DFT results

| Crystal | System | Theory | Remark | r‡(C–C), breaking bond [angstrom] | ν<sub>imag</sub> of the transition state (magnitude, slab frozen) [cm-1] | Bader charge on the adsorbate in the transition state (net) [e] | Zero-point energy contribution to the forward activation barrier [eV] |
|---|---|---|---|---|---|---|---|
| the reaction CH2CH(C)C(CCH)CHC* → CH2CHC(CCH)CHC* + C* on Ru(10-15) | - | rev-vdW-DF2 | - | 2.00 | 329 | -1.69 | -0.05 |
| the reaction CH2CH* → CH2* + CH* on Ir(111) | - | rev-vdW-DF2 | - | 2.01 | 264 | -0.29 | -0.09 |
| the reaction C2H2* → 2 CH* on Rh(111) precovered with 23.8 B per nm² | 1.01 nm² cell | rev-vdW-DF2 | the layer has a lower arrangement that the search missed; the surface itself rearranges; counts from the reactant's rearranged layer; the top may be too high, as its layer is in a higher form than the reactant's | 2.15 | 211 | -2.26 | -0.07 |
| the reaction CCHCHCC* → CHCHC* + C2* on Mo(321) | - | rev-vdW-DF2 | - | 2.05 | 296 | -2.53 | -0.06 |